[PBEsol ΔSCF on r2SCAN+rVV10 geometries] clean Cu(111) surface, surface Cu atom (bonded to H and 9 Cu; 0.1 Å above the adsorbate-free surface's top heavy atom; one of 3 alike) beside the adsorbed product of the step Et* → CH2=CH2* + H* (earlier: Et is adsorbed alone), coverage 1.14 per nm² (remark: the product may have lower forms): EB(Cu 2p3/2) (EF = 0, calibrated to one experimental line) = 932.71 eV, Cu 2p3/2 chemical shift referenced to the substrate's own Cu 2p3/2 line = -0.10 eV
[PBEsol ΔSCF on r2SCAN+rVV10 geometries] bare Cu2O(111), surface Cu atom (bonded to O, and to O of the adsorbate; 0.6 Å below the adsorbate-free surface's top heavy atom) beside reacted MeSO3H (split into CH3O3S (on Cu) and H (on O)), coverage 0.81 per nm² (remark: its lab check passed, but had no case like this; another termination may be more stable; the surface is metastable, as it has a lower form; includes a rearrangement of the slab; its calibration, in a metal, may not carry over; other products may be lower; less sure for a transition metal in a compound): binding energy Eb of the copper 2p3/2 level with respect to the vacuum level of the surface without adsorbates (calibrated to one measured line) = 937.60 eV